1. In3GaPAs2Sb (Pm): MACE-MPA-0 (machine-learned potential) compression modulus 53 GPa
2. BiSb3Se3Te3 (Cm, no. 8), substitutional Cl on the Se site (next to 6 Sb), 1 in every 9 substituted: SevenNet-l3i5+D3(BJ) (machine-learned potential) ΔE_sub -0.55 eV
3. ordered W0.6Mo0.4 (C2/m, no. 12): PBE a 13.09 angstrom, unit-cell edge length b 4.485 angstrom, c 2.749 angstrom, density 15.45 g cm⁻³, mean NN distance 2.746 angstrom, angle between the a and c axes of the conventional cell 98.03 deg
4. SnSi2 (I4/mmm, no. 139), (100)-oriented surface, 6.7 Å slab: PBEsol mean NN distance 2.603 angstrom, slab thickness d between the centres of the outermost atoms 6.246 angstrom, closest atom–atom distance 2.441 angstrom